{"compound": "Sb2SeTe2", "space_group": "C2/m", "system": "sheet, 1 layer", "method": "rev-vdW-DF2", "VBM depth below vacuum [eV]": 5.35}
{"compound": "Sc6TeO12", "space_group": "R-3", "system": "(11-20) surface, 9.2 Å film", "method": "N12-SX", "VBM depth below vacuum [eV]": 6.17}
{"compound": "NiSrF4", "system": "(010)-oriented film, about 7 Å thick (on the ordered crystal's own axes), with Cl for the outermost F", "method": "HSE06", "VBM depth below vacuum [eV]": 8.51}
{"compound": "Mg3V2O8", "space_group": "R-3m", "system": "(0001) surface, 4.6 Å film", "method": "LDA", "VBM depth below vacuum [eV]": 4.32}
{"compound": "GaIn3Te2Se2", "space_group": "Pm", "system": "2D sheet, 2 layers", "method": "LDA", "remark": "doubtful", "VBM depth below vacuum [eV]": 5.54}
{"compound": "MgSrGe(001)", "space_group": "Pnma", "system": "12.7 Å film", "method": "r2SCAN+D3(BJ)", "VBM depth below vacuum [eV]": 2.26}
{"compound": "InScN2(11-20)", "space_group": "P3m1", "system": "7.1 Å film", "method": "r2SCAN", "VBM depth below vacuum [eV]": 4.61}
{"compound": "WCaO4(101)", "space_group": "I4_1/a", "system": "9.5 Å film", "method": "r2SCAN", "VBM depth below vacuum [eV]": 6.36}
{"compound": "ZnNaCsS2", "system": "(001)-oriented film, about 8 Å thick (on the ordered crystal's own axes), with Te for the outermost S", "method": "PBEsol+D3(BJ)", "VBM depth below vacuum [eV]": 4.79}
{"compound": "CdHg2Se3", "space_group": "Cc", "system": "(010) surface, 6.5 Å film", "method": "PBEsol", "VBM depth below vacuum [eV]": 5.31}
{"compound": "SrGeF", "system": "(11-20) film, about 8 Å thick (on the ordered crystal's own axes), with Si for the outermost Ge", "method": "PBEsol", "VBM depth below vacuum [eV]": 3.21}
{"compound": "GaSF", "system": "2D sheet", "method": "r2SCAN+D3(BJ)", "remark": "doubtful", "VBM depth below vacuum [eV]": 7.37}
{"compound": "BaRbBr3(100)", "space_group": "Pmmn", "system": "9.8 Å film", "method": "HSE06", "VBM depth below vacuum [eV]": 6.78}
{"compound": "MgHg2Zn2Se5", "space_group": "I-4m2", "system": "(100) surface, 4.2 Å film", "method": "r2SCAN+D4", "VBM depth below vacuum [eV]": 5.77}
{"compound": "Co2Se3", "space_group": "R-3c", "system": "(0001) surface, 7.7 Å film", "method": "HSE06", "VBM depth below vacuum [eV]": 5.82}
{"compound": "ZnLi2GeO4(110)", "space_group": "Pmn2_1", "system": "8.2 Å film", "method": "vdW-DF2", "VBM depth below vacuum [eV]": 6.47}
{"compound": "ScBiS3", "space_group": "P21/m", "system": "(100) surface, 18.3 Å film", "method": "PBEsol", "VBM depth below vacuum [eV]": 6.55}
{"compound": "Ag2MgSiS4(100)", "space_group": "I-42m", "system": "8.2 Å film", "method": "PBEsol", "VBM depth below vacuum [eV]": 5.72}
{"compound": "PbCa2Br6(10-10)", "space_group": "P-31m", "system": "18.9 Å film", "method": "r2SCAN+rVV10", "VBM depth below vacuum [eV]": 6.52}
{"compound": "RhAsTe", "system": "(001)-oriented film, about 12 Å thick, with Bi for the outermost As", "method": "HISS", "VBM depth below vacuum [eV]": 4.94}
{"compound": "Bi2Sb2S3Se3", "space_group": "Pmc2_1", "system": "2D sheet, 2 layers", "method": "r2SCAN+D3(BJ)+SOC", "remark": "doubtful", "VBM depth below vacuum [eV]": 5.60}
{"compound": "MgSO4(100)", "space_group": "I4_1/amd", "system": "9.9 Å film", "method": "r2SCAN", "VBM depth below vacuum [eV]": 8.19}
{"compound": "tetragonal MgF2(110)", "system": "13.1 Å film", "method": "r2SCAN", "VBM depth below vacuum [eV]": 9.37}
{"compound": "ZrHf2Se4Te2", "space_group": "Cm", "system": "2D sheet, 2 layers", "method": "r2SCAN+D3(BJ)", "VBM depth below vacuum [eV]": 5.14}
{"compound": "YSeF(11-20)", "space_group": "P6_3/mmc", "system": "9.9 Å film", "method": "PBEsol", "VBM depth below vacuum [eV]": 6.28}
{"compound": "Li2O", "space_group": "P42/mnm", "system": "(001) surface, 4.6 Å film", "method": "HSE06", "VBM depth below vacuum [eV]": 5.61}
{"compound": "BaCF(010)", "space_group": "C2/m", "system": "6.5 Å film", "method": "HISS", "VBM depth below vacuum [eV]": 5.16}
{"compound": "Re2S3Se", "space_group": "P-1", "system": "2D sheet, 1 layer", "method": "LDA", "VBM depth below vacuum [eV]": 5.99}
{"compound": "PbSr4Se5(100)", "space_group": "I4/m", "system": "9.8 Å film", "method": "r2SCAN", "VBM depth below vacuum [eV]": 4.45}
{"compound": "Sb2SSeTe", "space_group": "Cm", "system": "2D sheet, 1 layer", "method": "rVV10", "remark": "doubtful", "VBM depth below vacuum [eV]": 5.71}
{"compound": "rhombohedral NdOF(11-20)", "space_group": "R-3m", "system": "3.9 Å film", "method": "PBEsol", "VBM depth below vacuum [eV]": 3.19}
{"compound": "CoPS(010)", "space_group": "P2_1/c", "system": "8.0 Å film", "method": "r2SCAN", "VBM depth below vacuum [eV]": 5.03}